Simulation summary

NiSb2Te4, 2D sheet, +1% biaxial strain in its plane; DFT (PBEsol); density of states N(E) averaged over approximately E_F ± 0.2 eV: 0.833 states/eV per atom
GaAl3As4 [Amm2], -1.5% uniaxial strain along [100]; CHGNet 0.3.0 (machine-learned potential); strain energy: 0.396 meV atom⁻¹; stress along the uniaxial loading direction (positive for tension): -0.435 GPa
GaCuSi [P4/nmm, tetragonal], -3% biaxial strain in the (001) plane; DFT (PBE); strain perpendicular to the (001) plane: 4.728 %
Mo2WSi6 [C222, orthorhombic], +2% uniaxial strain along [100]; DFT (PBEsol); largest Si–ligand distance in the first coordination shell: 2.712 Å; mean transverse strain ε_trans: -0.365 %